| Formula | Space group | Theory | RPA heat of formation per unit mass [kJ/g] |
|---|---|---|---|
| trigonal TaVC | P3m1 | derived from the RPA on formation and cohesion (on r²SCAN's orbitals) | 0.660 |
| FeIr4 | I4/m | derived from the RPA on formation and cohesion (on r²SCAN's orbitals) | 0.06 |
| monoclinic Nb2S | C2/m | derived from the RPA on formation and cohesion (on r²SCAN's orbitals) | 1.005 |
| orthorhombic TiNiAs | Pnma | derived from the RPA on formation and cohesion (on r²SCAN's orbitals) | 1.256 |
| chalcopyrite MgSnP2 | - | derived from the RPA on formation and cohesion (on r²SCAN's orbitals) | 0.851 |